Computed values

| Crystal | Case | Functional | Calculated band gap [eV] |
|---|---|---|---|
| GaAlN2 | (010) film, about 8 Å thick | GGA-PBEsol | 1.6 |